First-principles data

| crystal | space group | functional | result |
|---|---|---|---|
| La2 Mg1 S3 | P3̄m1 | r²SCAN | unscreened plasma energy of free electrons 3.19 eV; least unscreened plasma energy over polarisations 0.66 eV; lowest plasmon 2.07 eV; width of clear window above plasmon 0.00 eV; plasmonic quality −ε1/ε2 at 633 nm 0.83; sunlight absorbed by an opaque piece 53 % |
| Ba2 Ga1 Sn3 Zn4 | P4̄m2 | r²SCAN | unscreened plasma energy of free electrons 3.83 eV; least unscreened plasma energy over polarisations 2.03 eV; lowest plasmon 11.32 eV; sunlight absorbed by an opaque piece 43 %; daylight through a 10 nm film 19 %; width of hyperbolic range 0.00 eV |
| Cu1 Ga6 Y1 | P4/mmm | r²SCAN | unscreened plasma energy of free electrons 4.67 eV; least unscreened plasma energy over polarisations 3.49 eV; lowest plasmon 14.15 eV; plasmonic quality −ε1/ε2 at 633 nm 0.10; sunlight absorbed by an opaque piece 32 %; daylight through a 10 nm film 15 % |
| Ir1 Rh1 Sc2 | Fm3̄m | r²SCAN | unscreened plasma energy of free electrons 3.85 eV; lowest plasmon 11.25 eV; plasmonic quality −ε1/ε2 at 633 nm 0.83; sunlight absorbed by an opaque piece 38 %; daylight through a 10 nm film 46 %; mean interband ε2 from 800 to 2500 nm 60 |
| Zr3Rh2Cu | P4/mmm | r²SCAN | unscreened plasma energy of free electrons 4.51 eV; least unscreened plasma energy over polarisations 2.55 eV; lowest plasmon 11.97 eV; plasmonic quality −ε1/ε2 at 633 nm 0.66; sunlight absorbed by an opaque piece 37 %; daylight through a 10 nm film 41 % |
| Ge2 Hf2 Ni1 | C2/m | r²SCAN | unscreened plasma energy of free electrons 2.82 eV; least unscreened plasma energy over polarisations 2.68 eV; lowest plasmon 18.63 eV; sunlight absorbed by an opaque piece 48 %; daylight through a 10 nm film 23 %; width of hyperbolic range 0.00 eV |
| Cu12 Ga1 Zn3 | P4/mmm | r²SCAN | unscreened plasma energy of free electrons 8.14 eV; least unscreened plasma energy over polarisations 7.86 eV; lowest plasmon 10.82 eV; plasmonic quality −ε1/ε2 at 633 nm 3.2; sunlight absorbed by an opaque piece 18 %; daylight through a 10 nm film 46 % |
| La4 O2 Se3 | C2/m | r²SCAN | unscreened plasma energy of free electrons 2.47 eV; least unscreened plasma energy over polarisations 1.03 eV; lowest plasmon 1.55 eV; width of clear window above plasmon 0.39 eV; sunlight absorbed by an opaque piece 67 %; daylight through a 10 nm film 82 % |
| Ge2 Ni1 Pd1 Y1 | I4̄m2 | r²SCAN | unscreened plasma energy of free electrons 5.08 eV; least unscreened plasma energy over polarisations 4.40 eV; lowest plasmon 15.03 eV; sunlight absorbed by an opaque piece 43 %; daylight through a 10 nm film 38 %; width of hyperbolic range 0.00 eV |
| CoPt2Cu | R-3m | r²SCAN | unscreened plasma energy of free electrons 6.96 eV; least unscreened plasma energy over polarisations 5.24 eV; plasmonic quality −ε1/ε2 at 633 nm 0.64; sunlight absorbed by an opaque piece 28 %; daylight through a 10 nm film 22 %; width of hyperbolic range 0.00 eV |
| Pt5 Ru1 Sc6 | Cmmm | r²SCAN | unscreened plasma energy of free electrons 6.01 eV; least unscreened plasma energy over polarisations 5.36 eV; lowest plasmon 11.78 eV; plasmonic quality −ε1/ε2 at 633 nm 0.66; sunlight absorbed by an opaque piece 36 %; daylight through a 10 nm film 48 % |
| Al2 Zn4 Zr3 | C2/m | r²SCAN | unscreened plasma energy of free electrons 3.63 eV; least unscreened plasma energy over polarisations 2.94 eV; lowest plasmon 15.67 eV; sunlight absorbed by an opaque piece 49 %; daylight through a 10 nm film 29 %; width of hyperbolic range 0.00 eV |
| Ge1 Nb2 Ta1 | I4̄ | r²SCAN | unscreened plasma energy of free electrons 1.52 eV; least unscreened plasma energy over polarisations 1.28 eV; lowest plasmon 20.29 eV; sunlight absorbed by an opaque piece 41 %; daylight through a 10 nm film 20 %; width of hyperbolic range 0.00 eV |
| Ni3Cu2Ge2 | R-3m | r²SCAN | unscreened plasma energy of free electrons 5.66 eV; least unscreened plasma energy over polarisations 4.10 eV; lowest plasmon 16.99 eV; plasmonic quality −ε1/ε2 at 633 nm 0.01; sunlight absorbed by an opaque piece 40 %; daylight through a 10 nm film 30 % |
| Pt4 Rh4 Sb1 | I4/mmm | r²SCAN | unscreened plasma energy of free electrons 5.71 eV; least unscreened plasma energy over polarisations 5.55 eV; plasmonic quality −ε1/ε2 at 633 nm 0.51; sunlight absorbed by an opaque piece 27 %; daylight through a 10 nm film 16 %; width of hyperbolic range 0.00 eV |
| LiPd6Si4 | P-6m2 | r²SCAN | unscreened plasma energy of free electrons 3.60 eV; least unscreened plasma energy over polarisations 3.34 eV; lowest plasmon 17.50 eV; sunlight absorbed by an opaque piece 42 %; daylight through a 10 nm film 29 %; width of hyperbolic range 0.00 eV |
| Au4 In1 Y1 | Cmmm | r²SCAN | unscreened plasma energy of free electrons 5.01 eV; least unscreened plasma energy over polarisations 4.73 eV; lowest plasmon 11.44 eV; plasmonic quality −ε1/ε2 at 633 nm 0.32; sunlight absorbed by an opaque piece 36 %; daylight through a 10 nm film 23 % |
| Bi1 Mg2 Pt9 | P4/mmm | r²SCAN | unscreened plasma energy of free electrons 3.79 eV; least unscreened plasma energy over polarisations 2.79 eV; lowest plasmon 19.21 eV; plasmonic quality −ε1/ε2 at 633 nm 0.06; sunlight absorbed by an opaque piece 37 %; daylight through a 10 nm film 13 % |
| PrNiGe3 | Cmmm | r²SCAN | unscreened plasma energy of free electrons 3.90 eV; least unscreened plasma energy over polarisations 2.43 eV; lowest plasmon 15.65 eV; sunlight absorbed by an opaque piece 45 %; daylight through a 10 nm film 23 %; width of hyperbolic range 0.00 eV |
| Y2NiSi3 | Fmmm | r²SCAN | unscreened plasma energy of free electrons 3.40 eV; least unscreened plasma energy over polarisations 3.19 eV; lowest plasmon 15.88 eV; sunlight absorbed by an opaque piece 52 %; daylight through a 10 nm film 29 %; width of hyperbolic range 0.00 eV |
| Ca2 La1 Zn2 | Cmcm | r²SCAN | unscreened plasma energy of free electrons 2.48 eV; least unscreened plasma energy over polarisations 1.38 eV; lowest plasmon 11.07 eV; plasmonic quality −ε1/ε2 at 633 nm 0.65; sunlight absorbed by an opaque piece 36 %; daylight through a 10 nm film 37 % |
| ScHf5Ir6 | Immm | r²SCAN | unscreened plasma energy of free electrons 4.37 eV; least unscreened plasma energy over polarisations 3.65 eV; lowest plasmon 18.61 eV; sunlight absorbed by an opaque piece 44 %; daylight through a 10 nm film 23 %; width of hyperbolic range 0.00 eV |
| As3 Ru2 | C2/m | r²SCAN | unscreened plasma energy of free electrons 2.85 eV; least unscreened plasma energy over polarisations 2.06 eV; lowest plasmon 21.96 eV; sunlight absorbed by an opaque piece 52 %; daylight through a 10 nm film 24 %; width of hyperbolic range 0.00 eV |
| Au1 Cu2 Si1 | Pmmm | r²SCAN | unscreened plasma energy of free electrons 7.45 eV; least unscreened plasma energy over polarisations 7.08 eV; lowest plasmon 16.24 eV; plasmonic quality −ε1/ε2 at 633 nm 0.93; sunlight absorbed by an opaque piece 25 %; daylight through a 10 nm film 26 % |